Computed values

LuAu2In [Fm-3m]
functional: TM
E_form: -0.64 eV/atom